Calculated properties

* PbHgSe2, 2D form, in-plane strain: -0.75%, biaxial: PET-MAD-S 1.6 (machine-learned potential) energy relative to the unstrained structure 0.873 meV atom⁻¹, avg. in-plane σ_2D (tension > 0) -0.464 N/m
* Na3ScCl6 in P21/c, -1.6% isotropic strain within the (001) plane: PBE energy relative to the unstrained structure 1.713 meV atom⁻¹, average of the two in-plane principal stresses (tension taken as positive) -0.697 GPa
* brannerite-type MnV2O6 in C2/m, -3% biaxial strain in the (010) plane: PET-OMat-S (machine-learned potential) energy relative to the unstrained structure 8.782 meV atom⁻¹, average of the two in-plane principal stresses (tension taken as positive) -4.558 GPa
* Co3O4 in Fd-3m, +0.75% uniaxial strain parallel to [001]: PBE (remark: doubtful) energy relative to the unstrained structure 0.077 meV atom⁻¹, uniaxial stress σ (positive in tension) 0.657 GPa
* ordered In0.5Ga0.5P in P3m1, -2% uniaxial strain parallel to [1-100]: GFN1-xTB (tight binding) energy relative to the unstrained structure 2.470 meV atom⁻¹, uniaxial stress σ (positive in tension) -1.669 GPa
* hexagonal Laves phase TiFe2, +3% uniaxial strain parallel to [11-20]: MACE-MPA-0 (machine-learned potential) energy relative to the unstrained structure 6.458 meV atom⁻¹, uniaxial stress σ (positive in tension) 5.428 GPa
* ordered InP0.2As0.8 in I-4, -3% uniaxial strain parallel to [100]: PET-MAD-S 1.6+D3(BJ) (machine-learned potential) energy relative to the unstrained structure 3.625 meV atom⁻¹, uniaxial stress σ (positive in tension) -1.409 GPa
* Na2LiF3 in P-3m1, +2% isotropic strain within the (0001) plane: PET-OMAD-S (machine-learned potential) energy relative to the unstrained structure 2.850 meV atom⁻¹, average of the two in-plane principal stresses (tension taken as positive) 2.037 GPa
* TlAlF4 in P4/mmm, ε = +3% along [001], all other strain components zero: PET-OMAD-S (machine-learned potential) energy relative to the unstrained structure 2.981 meV atom⁻¹, uniaxial stress σ (positive in tension) 2.223 GPa
* β-Si3N4 in P63/m, +2.4% isotropic strain within the (0001) plane: PBEsol energy relative to the unstrained structure 20.16 meV atom⁻¹, average of the two in-plane principal stresses (tension taken as positive) 12.51 GPa
* In2Ga2PSbAs2 in C2, +1.5% uniaxial strain along [010], other dimensions held: PBE energy relative to the unstrained structure 1.452 meV atom⁻¹, uniaxial stress σ (positive in tension) 1.209 GPa
* MgInAlO4 in R3m, +1.5% uniaxial strain parallel to [0001]: PBEsol energy relative to the unstrained structure 1.464 meV atom⁻¹, uniaxial stress σ (positive in tension) 2.954 GPa
* alpha-AlAsO4, +2% isotropic strain within the (0001) plane: PBE energy relative to the unstrained structure 1.826 meV atom⁻¹, average of the two in-plane principal stresses (tension taken as positive) 1.157 GPa
* In3GaSe3S in P3m1, -4.5% biaxial strain in the (0001) plane: PBE+D3(BJ) energy relative to the unstrained structure 35.09 meV atom⁻¹, average of the two in-plane principal stresses (tension taken as positive) -4.754 GPa
* ordered NaCl0.6I0.4 in C2/m, +0.5% isotropic strain within the (001) plane: PBE energy relative to the unstrained structure 0.030 meV atom⁻¹, average of the two in-plane principal stresses (tension taken as positive) 0.176 GPa
* NbWMo2S5Se3, 2D form, in-plane strain: +1%, biaxial: PET-OMAD-S (machine-learned potential) energy relative to the unstrained structure 2.686 meV atom⁻¹, avg. in-plane σ_2D (tension > 0) 1.407 N/m